Computed values

According to r2SCAN, Sc4ReRu6As6 [Im-3m] has a ΔE_f of -0.81 eV/atom. According to r2SCAN+U, rhombohedral RhBO₃ [R3̄c, no. 167] has a ΔE_f of -1.85 eV/atom. At the r2SCANh level, monoclinic zirconium(IV) molybdate [C2/c, no. 15] shows a ΔE_f of -2.52 eV/atom. At the r2SCAN level, rhombohedral CaTa₃C₄ [R3̄m, no. 166] shows a ΔE_f of -0.49 eV/atom. At the PBE level, monoclinic LiAuO₂ [C2/m, no. 12] shows a ΔE_f of -0.84 eV/atom. At the r2SCAN+rVV10 level, KAs4O6Cl [P6/mmm] shows a ΔE_f of -1.48 eV/atom. According to r2SCAN, LiZnAl4Sb5 [I-4] has a ΔE_f of -0.28 eV/atom. According to r2SCAN, tetragonal NiMnTe [P4/nmm, no. 129] has a ΔE_f of -0.21 eV/atom. At the r2SCAN+rVV10 level, triclinic K₂Si₅S₁₁ [P1, no. 1] shows a ΔE_f of -0.93 eV/atom. According to r2SCAN, orthorhombic BaCaMgTe₂Se [Cmcm, no. 63] has a ΔE_f of -1.80 eV/atom. According to r2SCAN+rVV10, trigonal Li₃Cr₃V₂S₈ [P3̄m1, no. 164] has a ΔE_f of -1.30 eV/atom. At the r2SCAN level, rhombohedral Ba₂Zn₃Si₂O₉ [R3, no. 146] shows a ΔE_f of -2.56 eV/atom. At the r2SCAN+rVV10 level, rhombohedral La₂GeI₂ [R3̄m, no. 166] shows a ΔE_f of -1.49 eV/atom. At the r2SCAN level, orthorhombic TaVC [Pca2₁, no. 29] shows a ΔE_f of -0.56 eV/atom. According to HSE06, rhombohedral LiYO₂ [R3̄m, no. 166] has a ΔE_f of -2.93 eV/atom. At the rev-vdW-DF2 level, triclinic (Br₂)(Cl₂)(ICl₃) [P1, no. 1] shows a ΔE_f of -0.19 eV/atom. According to r2SCAN+rVV10, Na2Ti2TeO8 [C2/m] has a ΔE_f of -2.43 eV/atom. At the r2SCAN+U+rVV10 level, tetragonal KMoOCl₄ [P4, no. 75] shows a ΔE_f of -1.57 eV/atom. At the PBE level, cubic YB₃C₃ [Pm3̄n, no. 223] shows a ΔE_f of -0.06 eV/atom. At the r2SCAN+rVV10 level, tetragonal tungstic oxide (WO₃) [P4mm, no. 99] shows a ΔE_f of -2.30 eV/atom. Experiment gives WO3 (P21/c) a formation enthalpy of -199 kcal/mol. According to r2SCAN+D4, orthorhombic IrSe₂Br [Pnma, no. 62] has a ΔE_f of -0.31 eV/atom. At the PBE+U level, LiCr2O4 [C2/m] shows a ΔE_f of -2.19 eV/atom. According to r2SCAN+rVV10, tetragonal Ba₂AsCl [I4₁/amd, no. 141] has a ΔE_f of -2.03 eV/atom. At the r2SCAN level, CsRbPtCd [F-43m] shows a ΔE_f of 0.14 eV/atom. According to r2SCAN+rVV10, triclinic TiTcS₂Br₂ [P1̄, no. 2] has a ΔE_f of -1.12 eV/atom. At the HSE06 level, titanium(IV) oxide(B) [C2/m, no. 12] shows a ΔE_f of -3.21 eV/atom. When TiO2 (phase not stated) is measured, the formation enthalpy is -944.7 kJ/mol (298 K). According to r2SCAN, tetragonal EuPd₂Cd₂ [I4/mmm, no. 139] has a ΔE_f of -0.52 eV/atom. At the r2SCAN level, rhombohedral cuprous phosphate (Cu₃PO₄) [R3c, no. 161] shows a ΔE_f of -1.23 eV/atom. According to PBE, rhombohedral TaCo₃ [R3̄m, no. 166] has a ΔE_f of -0.24 eV/atom. At the PBEsol level, monoclinic LiAsSe₂ [Cm, no. 8] shows a ΔE_f of -0.56 eV/atom. At the r2SCAN level, hexagonal RbSrBi [P6̄m2, no. 187] shows a ΔE_f of -0.62 eV/atom. At the r2SCAN level, orthorhombic cesium monoxide (Cs₂O) [Pnma, no. 62] shows a ΔE_f of -1.08 eV/atom. Measurements on Cs2O (R-3m) find a formation enthalpy of -82.7 kcal/mol (298 K).